First-principles data

| compound | space group | system | functional | surface formation energy [J m-2] |
|---|---|---|---|---|
| DyScSe3 | Pnma | (101) surface | r2SCAN+rVV10 | 0.80 |